First-principles data

With r2SCAN meta-GGA, we obtain for a Cs$_{10}$NbAsS$_{8}$Cl$_{4}$(0 1 0) slab [Imm2, #44] a surface energy of 0.17 J/m2.

With GGA-PBEsol, we obtain for a Zr$_{3}$AsTe$_{3}$(0 0 1) slab [P2$_{1}$/m, #11] a work function of 4.38 eV.

Calculations on Mg$_{2}$NiIrO$_{6}$ [R3, #146] with r2SCAN meta-GGA yield a density of 6.50 g/cm³, an energy above competing phases of 64 meV/atom and a cohesive energy of 4.95 eV/atom.

Calculations on Ag8ZrTe6 [R-3] with r²SCAN+rVV10 yield a volume of 24.5 Å³/atom.

With r2SCAN meta-GGA, we obtain for Fe$_{2}$Co$_{3}$Ge [P-3m1, #164] a bulk modulus of 200 GPa.

With HSE06 hybrid DFT, we obtain for CaPtF6 [R-3] a calculated least direct gap of 4.97 eV.

Calculations on HgAl2O4 [Fd-3m] with r2SCAN meta-GGA yield a magnetic moment of 0.00 μB/atom.

With r²SCAN, against HSE06's band edges, we obtain for the Si$_\text{P}$ defect in BeSnP$_{2}$ [I-42d, #122] a defect's acceptor level, above the valence-band top of 0.54 eV and a defect's deepest level, from the nearer band edge of 0.54 eV.

With r2SCAN meta-GGA, we obtain for a BaNiZn$_{2}$(1 1 2) slab [Cmcm, #63] (no spin) a work function of 2.61 eV.

With r²SCANh, we obtain for orthorhombic ZnGeN$_{2}$ a calculated least direct gap of 3.13 eV, a calculated band gap with spin-orbit coupling of 3.13 eV, a density of 6.12 g/cm³ and an energy above competing phases of -232 meV/atom. In the lab, it shows a band gap of 3.2 eV and a band gap of 3.3 eV (orthorhombic).

Calculations on Li$_{5}$Sr$_{2}$Pd$_{5}$ [Pmmm, #47] with r2SCAN meta-GGA yield a magnetic moment of 0.00 μB/atom.

Calculations on Ti$_{2}$NbPd [Fm-3m, #225] with r2SCAN meta-GGA yield a shear modulus of 54 GPa and a Young's modulus of 145 GPa.

Calculations on Ti$_{4}$InN$_{2}$ [Cmcm, #63] with r2SCAN meta-GGA yield a magnetic moment of 0.00 μB/atom.

With r2SCAN meta-GGA, we obtain for Mn$_{2}$Al$_{13}$ [P-1, #2] an energy of the cheapest swap of two unlike atoms of 0.94 eV.

With the study of adsorption in HSE06+D4 (starting from r²SCAN's structures), we obtain for a Ti$_{3}$V$_{2}$Si$_{3}$(0001) slab [P6$_{3}$/mcm, #193] an adsorption energy of H by HSE06+D4 of -1.52 eV, an adsorption energy of OH by HSE06+D4 of -2.29 eV and an adsorption energy of H less that of OH by HSE06+D4 of 0.77 eV.

Calculations on TiNbN2 [P4/mmm] with r2SCAN meta-GGA yield a magnetic moment of 0.00 μB/atom.

Calculations on Ti3Sn2O10 [Cmm2] with HSE06 hybrid DFT yield a calculated least direct gap of 3.42 eV.

Calculations on Mg$_{3}$RuO$_{6}$ [R-3, #148] with r2SCAN meta-GGA yield a volume of 10.7 Å³/atom.

With r2SCAN meta-GGA, we obtain for a (0 0 1)-oriented surface of CIPS (CuInP$_{2}$S$_{6}$) [Cc, #9] a surface energy of 0.04 J/m2.

Calculations on the (10-11) surface of Nb2Co3Ga [P63/mmc] with r2SCAN meta-GGA yield a surface energy of 2.62 J/m2.

With r2SCAN meta-GGA, we obtain for a SmZn$_{2}$Ga$_{2}$(1 0 3) slab [I4/mmm, #139] an adsorption energy of whole CH4 in r2SCAN of -0.16 eV.

With r²SCAN+rVV10, we obtain for CaC4N6 [Pnnm] a formation energy of -0.10 eV/atom.

Calculations on a L12 ScPt$_{3}$(1 1 1) slab with RPA, on RPBE's structures yield an adsorption energy of CO in the RPA of -1.45 eV.

With r2SCAN meta-GGA, we obtain for Y5Si6 [Cmmm] a density of 4.41 g/cm³, an energy above competing phases of 1 meV/atom, a cohesive energy of 5.25 eV/atom and a states at Fermi level of 0.38 per eV per atom.

Calculations on ordered CuGa$_{0.5}$Al$_{0.5}$Te$_{2}$ [I-4, #82] with r²SCAN+rVV10 yield a bulk modulus of 58 GPa.

Calculations on V3Si [P42/n] with r2SCAN meta-GGA yield a density of 5.62 g/cm³, an energy above competing phases of 126 meV/atom, a cohesive energy of 5.05 eV/atom and a states at Fermi level of 0.66 per eV per atom. As measured, V3Si (Pm-3n) has a density of 5.7 g/cm³ (298 K).

Calculations on Ag$_{2}$C$_{3}$S$_{3}$ [P-1, #2] with r2SCAN meta-GGA yield a volume of 17.5 Å³/atom.

Calculations on YCl [R-3m, #166] with r²SCAN+rVV10 yield a volume of 27.7 Å³/atom.

Calculations on SmPdAl [Pnma, #62] with r2SCAN meta-GGA (remark: 4f moments left out) yield a magnetic moment of 0.00 μB/atom.

With GGA-PBEsol, we obtain for LiMgPdSb [F-43m, #216] a density of 6.36 g/cm³, an energy above competing phases of 54 meV/atom and a states at Fermi level of 0.13 per eV per atom.

Calculations on Fe3Ir13 [Amm2] with r2SCAN meta-GGA yield a mean energy of a set of vacancies of 1.58 eV.

With r²SCAN with the RPA's correction, we obtain for the neutral V$_\text{N}$ defect in 2H-AlN an energy of a vacancy of N with the RPA's correction of 6.69 eV.